ScInGe2O7 (space group C2) / PBEsol / volume 13 Å³/atom
CuGaSTe (11-20) (space group R3m), 4.0 Å slab / AM05 / ionization potential 5.2 eV
ordered Sn0.5Ge0.5O2 (space group I4_1md) / PBEsol / volume 11 Å³/atom
CuFeHf2O6 (space group R3) / r2SCAN / largest spin moment on one atom 3.890 μB
V2MnFe (space group P4/mmm) / PBEsol / density of states within about 0.2 eV of the Fermi level 0.903 states/eV per atom / mean Fermi velocity 2.578 10⁵ m/s / spin polarisation near the Fermi level 45.78 % / largest spin moment on one atom 0.674 μB
WIrO4 (space group Cmmm), neutral V_O center (next to 2 Ir and 1 W), 24-atom supercell / TPSS / density of states within about 0.4 eV of the Fermi level 0.328 states/eV per atom
Au2O3 (space group Fdd2), N_O center (2-fold site), 1 in every 18 substituted / optB86b-vdW / calculated widest gap near the Fermi level 0.882 eV / calculated gap between filled and empty levels 0.882 eV
NiSi (space group Pmmn), (010) surface, 9.9 Å film / PBE / work function 4.9 eV [measured: NiSi (Pnma): work function = 4.82 eV]
Ti2CN (110) (space group P4/mmm), 6.4 Å slab / LDA / density of states within about 0.2 eV of the Fermi level 0.316 states/eV per atom
KI, (001)-cut slab, roughly 10 Å in thickness, outermost K sites occupied by Rb / HSE06 / calculated smallest direct gap 4.949 eV
TiCl4 (space group P2/c) / vdW-DF-cx (remark: doubtful) / hole mass (harmonic mean over directions) 2.032 m_e
ordered HfS0.5SeTe0.5 (space group Cm) / rev-vdW-DF2 (remark: doubtful) / density of states within about 0.2 eV of the Fermi level 0.095 states/eV per atom